Computed values

Au2InAl3 in P-4m2 by LDA -> electronic density of states near the Fermi level (within about 0.2 eV) 0.284 states/eV per atom
Cd₂Ga₃LiSc₆ in Immm by HSE -> E_f -0.5 eV per atom
Ag₂Al₂Mg in C2/m, +1.2% biaxial strain in the (001) plane by TASK -> calculated band gap E_g 0.0 eV
GePd₅PtSi₂ in Amm2 by AM05 -> electronic density of states near the Fermi level (within about 0.2 eV) 0.194 states/eV per atom
Ge₅N₈Sn in F4̄3m by PET-MAD-S 1.6 (machine-learned potential) -> theoretical Vickers hardness (H_v, empirical model) 21.31 GPa, longitudinal sound speed in the polycrystalline material 7.795 km/s, v_t (polycrystal) 4.574 km/s, θ_D from elastic constants 690.7 K
Ge₂Ti₃Zr in I4mm by MVS -> electronic density of states near the Fermi level (within about 0.2 eV) 0.920 states/eV per atom
Ga₃In₂N₄Sb in R3m by LDA -> cell volume per atom 16 Å3/atom
GaO₄ScZn in R3m, -0.75% biaxial strain in the (0001) plane by r2SCAN+D3(BJ)-ATM -> average high-frequency dielectric constant 4.030, static refractive index n(0) averaged over directions 2.007, optical anisotropy Δn (n_e − n_o) -0.027